Relaxed structures from a DFT study of these cases:
- an O vacancy with 2 N in place of 2 O beside it near the interface of orthorhombic Hf0.5Zr0.5O2(100) on amorphous SiO2
- an O vacancy near the interface of orthorhombic Hf0.5Zr0.5O2(100) on amorphous SiO2

They can include metastable forms and reference structures, such as a clean host or a free molecule. Learned potentials proposed many of the starting structures, and made any amorphous part.

A periodic cell (Hf25N2O171Si37Zr25, charge +3, net moment 1 μB), relaxed in r2SCAN:
260
Lattice="11.3069 0 0 0.0483 11.343 0 0 0 25.8547" pbc="T T T"
O 11.157 10.292 0.034
O 6.732 1.093 0.143
O 2.795 6.01 0.052
O 4.69 7.812 0.234
O 9.297 1.901 0.285
O 0.305 6.763 0.272
O 7.145 8.832 0.278
O 2.426 10.876 0.342
O 4.853 4.182 0.421
Zr 9.084 4.132 0.93
Hf 1.035 4.954 0.914
Zr 2.429 1.866 0.955
Zr 11.306 8.602 1.147
Zr 4.596 5.948 1.221
Hf 5.905 2.822 1.336
Hf 3.635 9.55 1.342
Zr 6.856 10.746 1.261
Hf 10.474 0.631 1.427
Hf 8.215 7.429 1.372
O 1.936 8.45 1.744
O 8.809 10.752 1.721
O 4.262 1.606 1.796
O 10.892 3.718 1.848
O 6.535 6.259 1.83
O 7.686 3.357 2.42
O 2.02 3.453 2.447
O 0.95 1.12 2.49
O 9.917 7.959 2.528
O 5.364 10.159 2.471
O 3.223 5.635 2.617
O 8.86 5.656 2.586
O 6.515 1.075 2.732
O 4.173 7.99 2.748
O 11.064 10.253 2.673
O 0.7 6.188 2.917
O 5.298 4.011 3.039
O 7.502 8.692 2.983
O 3.035 10.752 3.03
O 9.803 1.635 3.121
Zr 0.269 2.893 3.623
Zr 7.038 5.151 3.631
Zr 2.406 7.352 3.604
Zr 4.674 0.603 3.667
Zr 9.279 9.731 3.696
Hf 7.978 1.859 4.01
Hf 3.435 4.126 3.994
Hf 10.293 6.348 3.997
Hf 5.687 8.623 4.007
Hf 1.245 10.942 3.996
O 3.483 2.029 4.472
O 10.341 4.283 4.527
O 5.844 6.568 4.495
O 1.265 8.843 4.465
O 8.089 11.138 4.513
O 9.589 8.137 5.045
O 0.515 1.34 5.093
O 7.317 3.602 5.064
O 2.767 5.863 5.1
O 5.068 10.389 5.051
O 1.681 3.612 5.237
O 8.477 5.874 5.236
O 6.164 1.346 5.302
O 3.978 8.124 5.317
O 10.731 10.442 5.256
O 4.687 4.293 5.722
O 0.19 6.566 5.716
O 6.985 8.864 5.7
O 2.466 11.125 5.736
O 9.175 2.051 5.785
Zr 0.096 8.684 6.249
Zr 2.325 1.859 6.294
Zr 9.126 4.133 6.291
Zr 4.583 6.387 6.29
Zr 6.868 10.94 6.279
Hf 10.396 0.674 6.629
Hf 5.886 2.935 6.635
Hf 8.132 7.466 6.587
Hf 3.656 9.722 6.622
Hf 1.372 5.191 6.655
O 6.44 6.29 7.139
O 1.939 8.558 7.112
O 4.159 1.794 7.196
O 10.958 4.026 7.222
O 8.705 10.888 7.16
O 9.901 8.025 7.637
O 0.849 1.193 7.73
O 7.651 3.492 7.728
O 3.157 5.693 7.692
O 5.417 10.278 7.661
O 11.092 10.271 7.811
O 6.563 1.2 7.942
O 2.023 3.431 7.905
O 8.808 5.74 7.88
O 4.276 8.032 7.917
O 5.3 3.991 8.421
O 0.762 6.324 8.39
O 7.51 8.594 8.352
O 3.056 10.844 8.401
O 9.788 1.812 8.483
Zr 9.24 9.784 8.847
Zr 4.777 0.647 8.929
Zr 0.207 2.917 8.948
Zr 6.963 5.299 8.929
Zr 2.495 7.528 8.886
Hf 10.192 6.558 9.193
Hf 1.223 10.928 9.224
Hf 7.903 2.019 9.316
Hf 3.492 4.083 9.27
Hf 5.701 8.717 9.324
O 1.231 8.877 9.666
O 5.658 6.619 9.75
O 8.272 0.021 9.977
O 3.561 1.961 9.99
O 10.564 4.513 9.99
O 2.749 5.853 10.212
O 9.552 8.259 10.245
O 5.161 10.496 10.255
O 10.697 10.453 10.289
O 0.527 1.315 10.444
O 7.333 3.786 10.415
O 8.452 6.033 10.44
O 1.699 3.527 10.482
O 6.212 1.506 10.594
O 3.891 8.224 10.656
O 11.266 6.747 11.046
O 6.97 8.959 10.99
O 4.615 4.29 11.08
O 9.166 2.339 11.164
O 2.256 10.912 11.175
Hf 1.105 5.23 11.38
Hf 9.848 0.498 11.493
Zr 2.319 1.655 11.535
Zr 4.41 6.388 11.512
Zr 0.106 8.828 11.479
Zr 9.072 4.383 11.56
Zr 6.704 10.972 11.684
Hf 8.201 7.629 11.907
Hf 6.015 3.068 12.082
O 6.364 6.32 12.188
O 1.767 8.367 12.337
Hf 3.317 9.572 12.374
O 8.469 11.02 12.54
O 10.991 4.173 12.562
O 2.383 5.817 12.841
O 9.815 8.447 12.88
O 3.512 0.934 13.012
N 10.911 10.68 12.976
O 6.122 1.249 13.101
O 8.831 5.888 13.06
O 5.199 10.354 13.132
O 7.6 3.819 13.215
N 2.018 3.203 13.289
O 4.522 7.5 13.325
O 4.75 3.414 13.573
Si 6.075 7.117 13.647
O 7.199 8.237 13.588
Si 4.858 0.485 13.829
Si 0.462 3.751 13.926
Si 10.242 9.514 14.075
Si 7.9 5.14 14.209
O 2.741 9.799 14.276
Si 3.397 3.523 14.39
Si 2.163 5.955 14.506
O 11.095 2.451 14.554
O 0.74 5.136 14.714
O 6.541 5.926 14.677
O 0.229 8.869 14.771
O 3.314 4.987 15.073
O 2.229 7.359 15.224
Si 1.785 8.926 15.232
O 9.097 9.692 15.192
O 4.833 0.673 15.442
O 2.992 2.416 15.497
O 8.815 4.946 15.517
O 0.307 0.243 15.977
Si 11.047 1.746 16.038
O 9.491 1.69 16.438
Si 4.189 1.83 16.427
O 9.457 7.38 16.422
O 5.159 3.131 16.591
Si 9.132 8.963 16.66
Si 9.422 5.806 16.788
O 1.696 9.511 16.752
O 0.569 2.719 17.032
O 10.837 5.114 17.146
Si 0.471 10.483 17.193
O 7.564 3.103 17.432
O 10.378 9.675 17.432
O 7.715 9.144 17.452
Si 8.787 2.158 17.821
Si 6.092 3.578 17.843
O 3.703 1.401 17.911
Si 11.18 3.798 18.035
O 8.618 5.596 18.148
O 6.097 5.154 18.231
O 0.75 11.339 18.536
O 8.276 0.851 18.596
O 9.882 3.029 18.65
Si 7.04 8.927 18.935
O 5.604 2.713 19.116
Si 7.337 5.832 19.073
O 0.856 4.224 19.22
O 5.425 9.057 19.192
Si 4.274 1.838 19.393
O 7.311 7.403 19.363
O 1.291 6.85 19.634
O 7.735 9.996 19.929
Si 8.467 0.062 19.991
Si 0.296 10.906 20.035
O 0.571 9.331 20.111
O 4.695 0.507 20.175
Si 1.166 5.37 20.29
O 10.056 11.153 20.293
O 3.322 2.668 20.425
O 3.072 8.674 20.444
O 7.496 5.073 20.487
Si 1.548 8.158 20.565
Si 4.673 8.779 20.617
O 2.577 5.083 21.003
O 1.047 0.421 21.13
O 7.935 1.012 21.164
O 5.071 4.44 21.221
O 5.213 7.43 21.343
Si 3.579 3.921 21.453
O 0.046 5.445 21.48
Si 6.577 4.642 21.74
O 5.037 9.903 21.731
Si 4.695 0.136 21.754
O 1.09 7.774 22.092
O 7.154 3.274 22.345
O 3.286 0.417 22.441
Si 7.231 1.675 22.42
Si 1.71 0.646 22.563
O 5.775 1 22.589
Si 0.359 6.447 22.715
O 6.506 5.796 22.89
Si 5.444 7.016 22.882
O 3.428 3.65 23.058
O 1.409 2.123 23.169
O 4.027 6.593 23.555
O 10.362 6.694 23.633
O 1.51 5.839 23.696
O 1.215 10.917 23.673
O 8.12 1.399 23.763
O 6.02 8.238 23.8
Si 2.526 2.841 24.131
Si 2.683 6.669 24.429
O 2.251 8.238 24.814
O 3.326 1.741 25.002
Si 10.153 6.441 25.231
Si 7.933 1.92 25.252
Si 5.742 8.747 25.285
Si 1.114 11.11 25.252
O 1.872 3.575 25.498
O 10.646 4.777 25.51
O 7.423 3.42 25.627
O 5.152 10.204 25.716
O 0.6 1.237 25.807
O 8.615 5.914 25.815
O 9.665 8.004 25.82

A periodic cell (Hf25N2O171Si37Zr25, charge +3, net moment 1 μB), relaxed in r2SCAN:
260
Lattice="11.3069 0 0 0.0483 11.343 0 0 0 25.8547" pbc="T T T"
O 11.184 10.256 0.034
O 2.813 5.979 0.056
O 6.743 1.058 0.16
O 4.71 7.771 0.224
O 9.309 1.867 0.28
O 0.324 6.741 0.285
O 7.159 8.794 0.268
O 2.45 10.849 0.349
O 4.858 4.143 0.432
Zr 9.099 4.105 0.944
Hf 1.051 4.931 0.94
Zr 2.446 1.837 0.958
Zr 4.614 5.915 1.227
Zr 11.324 8.575 1.165
Zr 6.876 10.706 1.275
Hf 10.489 0.597 1.431
Hf 5.916 2.788 1.357
Hf 8.225 7.399 1.388
Hf 3.652 9.518 1.357
O 8.829 10.711 1.722
O 4.277 1.562 1.793
O 10.908 3.679 1.85
O 6.551 6.221 1.839
O 1.956 8.416 1.751
O 7.707 3.317 2.434
O 2.038 3.415 2.441
O 0.972 1.08 2.488
O 9.936 7.919 2.545
O 5.385 10.116 2.482
O 3.237 5.594 2.616
O 8.876 5.62 2.588
O 6.531 1.034 2.743
O 4.195 7.947 2.75
O 11.08 10.219 2.679
O 0.719 6.143 2.918
O 5.318 3.971 3.047
O 7.519 8.66 2.986
O 3.055 10.709 3.036
O 9.82 1.592 3.121
Zr 0.286 2.85 3.627
Zr 7.061 5.108 3.643
Zr 2.43 7.313 3.614
Zr 4.695 0.558 3.681
Zr 9.304 9.687 3.714
Hf 7.998 1.814 4.023
Hf 3.453 4.084 3.996
Hf 10.312 6.304 4.006
Hf 5.707 8.581 4.022
Hf 1.265 10.899 4.005
O 3.504 1.988 4.463
O 10.349 4.238 4.521
O 5.862 6.523 4.499
O 1.285 8.798 4.468
O 8.114 11.092 4.523
O 0.533 1.293 5.09
O 7.334 3.559 5.075
O 2.795 5.82 5.102
O 9.609 8.093 5.059
O 5.091 10.345 5.06
O 1.694 3.57 5.209
O 8.496 5.831 5.238
O 6.196 1.297 5.312
O 3.998 8.079 5.323
O 10.756 10.391 5.268
O 4.704 4.245 5.727
O 0.216 6.521 5.708
O 7.009 8.813 5.709
O 2.487 11.072 5.737
O 9.195 2.002 5.788
Zr 2.346 1.815 6.29
Zr 9.138 4.089 6.299
Zr 4.617 6.341 6.297
Zr 0.119 8.632 6.268
Zr 6.891 10.889 6.295
Hf 10.409 0.621 6.641
Hf 5.904 2.885 6.647
Hf 1.404 5.143 6.641
Hf 8.169 7.419 6.606
Hf 3.671 9.674 6.636
O 6.469 6.245 7.144
O 1.96 8.506 7.126
O 4.193 1.721 7.167
O 10.983 3.98 7.194
O 8.729 10.814 7.176
O 0.867 1.139 7.717
O 7.675 3.443 7.743
O 3.184 5.649 7.695
O 9.939 7.963 7.657
O 5.44 10.219 7.666
O 2.064 3.382 7.838
O 11.116 10.218 7.83
O 8.841 5.691 7.882
O 4.297 7.978 7.926
O 6.583 1.153 7.967
O 5.325 3.95 8.421
O 0.796 6.258 8.374
O 7.542 8.534 8.366
O 3.074 10.792 8.408
O 9.791 1.751 8.473
Zr 4.788 0.603 8.939
Zr 0.215 2.877 8.907
Zr 6.995 5.253 8.937
Zr 2.521 7.454 8.903
Zr 9.271 9.71 8.866
Hf 3.504 4.049 9.241
Hf 10.257 6.44 9.228
Hf 1.242 10.867 9.241
Hf 7.925 1.976 9.341
Hf 5.726 8.669 9.324
O 1.275 8.814 9.694
O 5.685 6.562 9.759
O 3.575 1.964 9.9
O 10.466 4.393 9.94
O 8.352 11.32 9.985
O 2.79 5.8 10.247
O 1.672 3.529 10.346
O 9.625 8.154 10.259
O 5.195 10.447 10.252
O 10.722 10.36 10.312
O 0.535 1.248 10.399
O 7.319 3.74 10.449
O 8.453 5.991 10.45
O 6.224 1.454 10.641
O 3.917 8.162 10.657
O 7.021 8.948 10.972
O 4.611 4.217 11.116
O 0.059 6.582 11.09
O 9.176 2.292 11.187
O 2.335 10.873 11.207
Hf 9.89 0.457 11.479
Zr 2.333 1.643 11.48
Zr 4.44 6.338 11.54
Zr 0.133 8.706 11.489
Zr 9.1 4.35 11.57
Hf 1.276 5.072 11.563
Zr 6.738 10.947 11.696
Hf 8.237 7.609 11.89
Hf 6.027 3.064 12.097
O 6.385 6.34 12.211
O 1.783 8.291 12.38
Hf 3.346 9.47 12.355
O 8.499 10.993 12.546
O 10.898 4.263 12.695
N 1.688 3.154 12.85
O 3.633 1.236 12.948
O 2.648 5.814 12.903
O 9.832 8.439 12.887
N 10.949 10.677 12.973
O 8.837 5.927 13.059
O 5.137 10.439 13.099
O 6.197 1.289 13.195
O 7.629 3.84 13.221
O 4.569 7.594 13.316
Si 6.109 7.182 13.645
O 7.232 8.295 13.569
O 4.963 3.689 13.725
Si 4.85 0.572 13.776
Si 0.499 3.678 13.943
Si 10.243 9.535 14.059
Si 7.915 5.175 14.187
O 2.733 9.842 14.241
Si 2.349 5.959 14.531
O 11.028 2.507 14.685
O 6.568 5.986 14.691
O 1.054 4.971 14.758
O 0.216 8.908 14.798
Si 4.168 3.869 15.056
O 2.201 7.388 15.181
Si 1.787 8.952 15.191
O 9.104 9.724 15.189
O 3.612 5.322 15.339
O 4.689 0.697 15.418
O 3.028 2.706 15.394
O 8.813 4.97 15.508
O 0.344 0.267 16.018
Si 11.007 1.736 16.109
Si 3.971 1.796 16.353
O 5.035 3.27 16.443
O 9.469 7.408 16.419
O 9.451 1.592 16.512
Si 9.154 8.995 16.651
O 1.742 9.516 16.726
Si 9.423 5.834 16.763
O 10.825 5.117 17.126
O 0.507 2.674 17.158
Si 0.518 10.469 17.195
O 7.456 3.1 17.263
O 7.733 9.174 17.449
O 10.407 9.689 17.432
Si 8.676 2.182 17.796
Si 6.058 3.677 17.752
O 3.567 1.479 17.857
Si 11.093 3.815 18.063
O 6.075 5.238 18.129
O 8.595 5.622 18.115
O 8.041 0.973 18.633
O 9.727 3.108 18.619
O 0.869 11.266 18.56
O 5.466 2.8 18.942
Si 7.017 8.961 18.913
Si 7.319 5.88 19.031
O 5.393 9.065 19.145
Si 4.185 1.901 19.343
O 0.743 4.242 19.268
O 7.295 7.438 19.357
O 1.226 6.875 19.648
O 7.68 10.039 19.917
Si 8.397 0.113 19.957
Si 0.258 10.911 20.02
O 10.012 11.236 20.049
O 4.688 0.587 20.094
O 0.466 9.335 20.21
Si 1.105 5.397 20.311
O 3.245 2.709 20.38
O 7.421 5.06 20.409
O 3.015 8.715 20.392
Si 1.499 8.178 20.586
Si 4.621 8.806 20.569
O 2.538 5.108 20.986
O 0.907 0.444 21.167
O 7.972 0.997 21.216
O 5.031 4.408 21.19
O 5.15 7.467 21.318
Si 3.525 3.937 21.447
O 11.318 5.465 21.516
O 4.997 9.957 21.65
Si 4.66 0.188 21.68
Si 6.537 4.647 21.699
O 1.115 7.766 22.123
O 3.232 0.47 22.321
O 7.148 3.294 22.303
Si 7.212 1.694 22.421
O 5.734 1.047 22.522
Si 1.66 0.657 22.559
O 6.478 5.823 22.819
Si 0.361 6.453 22.751
Si 5.412 7.041 22.853
O 3.385 3.641 23.04
O 1.367 2.126 23.18
O 4.014 6.583 23.537
O 1.511 5.822 23.712
O 10.365 6.702 23.662
O 1.254 10.901 23.677
O 8.074 1.41 23.768
O 5.995 8.255 23.774
Si 2.503 2.826 24.136
Si 2.688 6.651 24.444
O 2.259 8.22 24.828
O 3.313 1.712 24.973
Si 7.933 1.897 25.273
Si 10.165 6.42 25.258
Si 5.752 8.722 25.285
Si 1.14 11.081 25.26
O 1.878 3.555 25.509
O 10.659 4.759 25.525
O 7.428 3.396 25.65
O 5.164 10.174 25.73
O 0.616 1.206 25.809
O 8.624 5.887 25.823
O 9.678 7.98 25.848

A periodic cell (Hf25N2O171Si37Zr25, charge +3, net moment 1 μB), relaxed in r2SCAN:
260
Lattice="11.3069 0 0 0.0483 11.343 0 0 0 25.8547" pbc="T T T"
O 11.18 10.274 0.05
O 6.732 1.043 0.162
O 2.847 5.997 0.151
O 4.942 7.647 0.209
O 7.26 8.83 0.247
O 9.304 1.85 0.29
O 0.32 6.752 0.301
O 4.867 4.08 0.41
O 2.445 10.906 0.382
Zr 2.442 1.831 0.927
Zr 9.109 4.091 0.916
Hf 1.077 4.939 0.89
Hf 3.546 9.255 0.984
Zr 4.639 5.826 1.243
Zr 11.282 8.586 1.161
Hf 5.93 2.749 1.347
Zr 6.831 10.674 1.265
Hf 10.473 0.595 1.439
Hf 8.227 7.382 1.37
O 4.261 1.577 1.795
O 10.913 3.673 1.833
O 6.588 6.177 1.842
O 8.802 10.724 1.758
O 1.851 8.443 1.871
O 7.702 3.309 2.429
O 2.042 3.41 2.429
O 5.318 10.105 2.42
O 0.937 1.086 2.501
O 9.904 7.918 2.541
O 8.899 5.596 2.572
O 4.165 7.932 2.631
O 3.249 5.595 2.665
O 11.044 10.22 2.709
O 6.513 1.016 2.754
O 0.713 6.124 2.941
O 5.304 3.987 3.022
O 7.481 8.67 2.962
O 9.8 1.6 3.143
O 3.007 10.739 3.112
Zr 4.604 0.514 3.612
Zr 0.275 2.843 3.597
Zr 7.057 5.105 3.609
Zr 2.422 7.336 3.572
Zr 9.264 9.69 3.698
Hf 5.638 8.606 3.931
Hf 7.967 1.799 4.014
Hf 3.433 4.074 3.986
Hf 10.307 6.298 3.978
Hf 1.249 10.887 4.004
O 3.487 1.98 4.503
O 10.325 4.225 4.522
O 5.821 6.537 4.454
O 1.24 8.788 4.512
O 8.105 11.093 4.559
O 9.587 8.088 5.042
O 0.505 1.294 5.124
O 7.321 3.546 5.068
O 2.761 5.819 5.117
O 5.068 10.347 5.062
O 1.667 3.571 5.206
O 8.457 5.833 5.197
O 3.943 8.099 5.248
O 6.182 1.291 5.339
O 10.709 10.387 5.329
O 4.694 4.251 5.713
O 0.16 6.504 5.735
O 6.967 8.821 5.676
O 9.17 1.986 5.847
O 2.435 11.077 5.799
Zr 9.121 4.089 6.246
Zr 4.598 6.356 6.219
Zr 2.305 1.817 6.274
Zr 0.095 8.62 6.259
Zr 6.871 10.884 6.274
Hf 8.136 7.431 6.537
Hf 5.882 2.886 6.615
Hf 1.396 5.144 6.611
Hf 3.657 9.68 6.597
Hf 10.388 0.602 6.667
O 6.438 6.244 7.095
O 1.95 8.51 7.123
O 4.152 1.736 7.209
O 10.956 3.96 7.195
O 8.69 10.823 7.242
O 9.89 7.971 7.634
O 7.654 3.45 7.729
O 3.181 5.664 7.684
O 5.409 10.244 7.7
O 0.84 1.143 7.79
O 8.802 5.695 7.817
O 2.041 3.401 7.851
O 4.312 7.992 7.86
O 11.074 10.215 7.922
O 6.548 1.158 7.979
O 7.516 8.535 8.332
O 5.3 3.958 8.407
O 0.781 6.259 8.368
O 3.057 10.778 8.448
O 9.783 1.699 8.644
Zr 2.545 7.453 8.839
Zr 4.735 0.648 8.917
Zr 0.197 2.926 8.901
Zr 6.952 5.287 8.883
Zr 9.237 9.679 8.885
Hf 10.217 6.386 9.129
Hf 3.489 4.087 9.229
Hf 7.849 2.055 9.309
Hf 5.703 8.709 9.277
Hf 1.244 10.871 9.28
O 5.673 6.633 9.71
O 1.289 8.805 9.681
O 10.316 4.362 9.835
O 3.548 1.985 9.969
O 8.312 0.003 10.101
O 2.761 5.835 10.222
O 9.657 8.096 10.196
O 5.17 10.488 10.337
O 1.659 3.543 10.397
O 7.244 3.809 10.403
O 8.408 6.024 10.399
O 0.48 1.323 10.531
O 10.753 10.317 10.484
O 6.177 1.486 10.584
O 3.913 8.23 10.596
O 7.13 9.065 10.874
O 4.602 4.312 11.074
O 0.029 6.497 11.092
O 8.952 2.342 11.227
O 2.3 10.966 11.2
Hf 9.944 0.663 11.262
Zr 0.186 8.516 11.398
Zr 9.035 4.394 11.535
Zr 4.435 6.422 11.495
Zr 2.35 1.715 11.566
Hf 1.33 5.08 11.618
Zr 6.687 11.019 11.6
Hf 8.232 7.63 11.804
Hf 5.986 3.119 12.107
O 6.393 6.455 12.156
Hf 3.416 9.596 12.338
O 10.892 3.976 12.421
O 1.824 8.421 12.361
O 2.692 6.019 12.795
O 9.829 8.623 12.767
O 8.633 11.222 12.77
O 3.652 1.066 12.948
O 8.864 5.974 13.039
O 6.251 1.294 13.097
N 1.97 3.336 13.118
O 5.269 10.44 13.114
O 7.528 3.962 13.213
O 4.593 7.735 13.249
N 9.897 11.132 13.234
O 7.272 8.409 13.452
O 4.71 3.493 13.584
Si 6.125 7.318 13.585
Si 4.948 0.576 13.818
Si 0.442 3.738 13.793
Si 10.05 9.558 14.091
O 0.672 5.333 14.222
Si 7.89 5.274 14.191
O 2.827 9.908 14.226
Si 3.269 3.541 14.294
Si 2.165 6.063 14.382
O 0.261 9.309 14.466
O 6.576 6.152 14.645
O 11.066 2.614 14.668
O 3.115 4.979 15.081
O 2.067 7.476 15.088
Si 1.766 9.079 15.097
O 8.977 9.529 15.253
O 4.897 0.775 15.42
O 2.973 2.423 15.434
O 8.763 5.031 15.515
O 0.291 0.315 15.935
Si 11.047 1.819 16.09
Si 4.178 1.917 16.39
O 9.489 1.703 16.476
O 9.604 7.361 16.505
O 5.117 3.234 16.599
O 1.63 9.555 16.642
Si 9.446 5.779 16.814
Si 9.145 8.9 16.757
O 10.84 5.018 17.096
Si 0.458 10.557 17.15
O 0.588 2.679 17.159
O 7.544 3.12 17.408
O 10.368 9.747 17.398
O 7.737 9.03 17.542
Si 8.747 2.164 17.841
O 3.705 1.43 17.863
Si 6.081 3.607 17.85
Si 11.157 3.773 18.109
O 8.655 5.605 18.184
O 6.13 5.173 18.281
O 0.715 0.057 18.491
O 8.206 0.855 18.596
O 9.831 3.027 18.693
Si 7.048 8.863 19.029
O 5.609 2.698 19.096
Si 7.383 5.802 19.142
O 5.429 8.963 19.217
O 0.772 4.236 19.318
Si 4.273 1.825 19.36
O 7.369 7.363 19.507
O 1.242 6.835 19.65
O 0.582 9.343 19.94
Si 8.451 0.061 19.984
O 7.711 9.997 19.965
Si 0.298 10.916 19.977
O 4.684 0.482 20.133
O 10.052 11.146 20.202
O 3.319 2.653 20.392
Si 1.191 5.377 20.358
O 3.047 8.645 20.417
O 7.548 4.986 20.518
Si 1.504 8.18 20.52
Si 4.641 8.715 20.633
O 2.665 5.103 20.929
O 1.023 0.371 21.128
O 7.979 1.01 21.177
O 5.115 4.355 21.217
Si 3.6 3.903 21.423
O 5.161 7.369 21.369
O 0.191 5.448 21.639
Si 4.684 0.104 21.715
O 5.012 9.868 21.711
Si 6.604 4.58 21.768
O 0.973 7.917 22.036
O 3.279 0.409 22.398
Si 7.239 1.626 22.438
O 7.175 3.226 22.406
O 5.778 0.954 22.546
Si 1.703 0.618 22.555
Si 0.415 6.581 22.782
O 6.51 5.746 22.893
Si 5.464 6.98 22.907
O 3.39 3.656 23.022
O 1.399 2.099 23.145
O 4.091 6.64 23.683
O 10.369 6.719 23.652
O 6.168 8.205 23.733
O 1.229 10.9 23.683
O 8.109 1.311 23.783
O 1.586 6.206 23.827
Si 2.517 2.828 24.101
Si 2.799 6.915 24.635
O 3.321 1.724 24.966
O 2.638 8.449 25.145
Si 10.174 6.419 25.24
Si 5.886 8.671 25.227
Si 7.936 1.859 25.265
Si 1.137 11.094 25.262
O 1.871 3.567 25.46
O 10.673 4.763 25.501
O 7.442 3.366 25.63
O 5.207 10.091 25.63
O 0.601 1.218 25.81
O 8.632 5.878 25.81
O 9.675 7.972 25.833
